Simulation summary

BAl6P6As (space group R3m); DFT (PBEsol) (remark: without LO-TO splitting); maximum zone-center phonon frequency (no LO-TO splitting) 704 cm⁻¹
ordered In0.5Ga0.5Sb (space group Pmc21); DFT (PBEsol); volume per atom 31.5 Å^3/atom
K2NiF4-type Ca2SiO4 (space group I4/mmm); vdW-DF3-opt1; lowest zone-centre optic mode frequency (negative when imaginary) 197.6 cm⁻¹
SrLaSbS (space group R3m); HSE06 hybrid DFT; computed band gap Eg 0.61 eV